{"compound": "Sc2PtB6", "space_group": "Pbam", "method": "r²SCAN", "R(450 nm) [%]": 43, "R(550 nm) [%]": 44, "R(633 nm) [%]": 42, "R(650 nm) [%]": 42}
{"compound": "HgCsI3", "space_group": "C2/m", "method": "r²SCAN+rVV10", "energy above the convex hull [meV atom⁻¹]": 8, "cohesive energy of the solid [eV/atom]": 2.11, "density [g/cc]": 5.26, "formation energy with SOC [eV/atom]": -0.927}
{"compound": "C20H22N2O", "space_group": "P1", "method": "r²SCAN+rVV10", "average Bader volume of C [Å³]": 10.3, "average Bader volume of H [Å³]": 6.6, "average Bader volume of O [Å³]": 17.7, "average Bader volume of N [Å³]": 12.0}
{"compound": "ScLaS2", "space_group": "R-3m", "method": "r²SCAN", "absorptive part of the interband relative permittivity at 3 eV": 1.7, "absorptive part of the interband relative permittivity at 5 eV": 6.2}
{"compound": "NaSbBr2Cl4", "space_group": "P4_2/m", "method": "r²SCAN+rVV10", "Sb quadrupolar coupling magnitude [MHz]": 45.4, "highest-frequency Sb NQR line [MHz]": 13.6, "V_zz(Br) [×10²¹ V/m²]": 55.3, "EFG asymmetry (Br)": 0.09, "Br quadrupolar coupling magnitude [MHz]": 413, "highest-frequency Br NQR line [MHz]": 207}
{"compound": "PdTl2ICl3", "space_group": "Amm2", "method": "r²SCAN+rVV10", "V_zz(Tl) [×10²¹ V/m²]": 3.43, "EFG asymmetry (Tl)": 0.95, "V_zz(I) [×10²¹ V/m²]": 57.5, "EFG asymmetry (I)": 0.05, "I quadrupolar coupling magnitude [MHz]": 957, "highest-frequency I NQR line [MHz]": 287}
{"compound": "NpSrLi2Cl8", "space_group": "P2/m", "method": "r²SCAN+U", "atomic volume [Å3/atom]": 27.3}
{"compound": "AlPdCu2Se4", "space_group": "I-42m", "method": "r²SCAN", "plasma frequency [eV]": 2.99, "√⟨v_F²⟩ [×10⁵ m/s]": 3.64, "product of electrical resistivity ρ and carrier mean free path λ [×10⁻¹⁶ Ω m²]": 22.0, "lowest Drude plasma frequency [eV]": 2.86, "highest plasma frequency ω_p in any direction [eV]": 3.06, "ρλ product along the best axis [×10⁻¹⁶ Ω m²]": 20.9}
{"compound": "Ni6Sr2B", "space_group": "Fm-3m", "method": "r²SCAN", "absorptive part of the interband relative permittivity at 0.5 eV": 12, "absorptive part of the interband relative permittivity at 0.75 eV": 32, "absorptive part of the interband relative permittivity at 1 eV": 52, "absorptive part of the interband relative permittivity at 1.25 eV": 36, "absorptive part of the interband relative permittivity at 1.5 eV": 14, "absorptive part of the interband relative permittivity at 2 eV": 14}
{"compound": "SnAg2F6", "space_group": "P2_1/c", "method": "r²SCAN", "V_zz(Ag) [×10²¹ V/m²]": 3.33, "EFG asymmetry (Ag)": 0.30, "V_zz(Sn) [×10²¹ V/m²]": 2.52, "EFG asymmetry (Sn)": 0.24}
{"compound": "CeTlTe2", "space_group": "R-3m", "method": "HSE", "computed band gap [eV]": 1.36}
{"compound": "SnSc", "space_group": "Pnma", "method": "r²SCAN", "E_f [eV/atom]": -0.63}